Computed values

Crystal & System & Theory & Remark & Reaction barrier measured from the adsorbed initial state [eV] & Barrier height relative to the separated reactants [eV] & Reverse activation barrier [eV] \\
\hline
α-quartz SiO2(10-10) with 7.6 vicinal silanols per nm² & etch step (*O)3SiF + H2O(g) → (*O)2SiF(OH) + *OH (H2O breaking the Si-O back bond), 1.31 nm² cell & RPBE//r2SCAN+rVV10 & r2SCAN+rVV10 missed its lab check on barriers & 1.78 & 1.42 & 1.37 \\